Formula & Case & Theory & Remark & Result \\
\hline
amorphous Si$_{3}$N$_{4}$ with 4.3 NH$_{2}$ and 4.3 NH per 100 Å² of surface & H2O adsorbed on a full inhibitor layer of HCOOH (bound by HCOOH + NH2* → CHO2* + NH3; 4.3 per nm²), surface cell area 1.16 nm² & rev-vdW-DF2//r²SCAN+rVV10 & r2SCAN+rVV10 missed its lab check on layers' densities and losses; one patch of a glass that a learned potential made; the slab has a lower form & molecular adsorption energy (negative if bound) -0.45 eV \\
amorphous oxide with a metal composition of In:Ga:Zn = 1:3:2 & O atom (bonded to 3 Ga at 1.83 to 2.11 Å), melt-quench model no. 3, without defects & r2SCAN & such values missed their lab check; a learned potential made the glass & ¹⁷O quadrupole coupling constant (C_Q) 3.75 MHz; EFG asymmetry parameter η 0.87 \\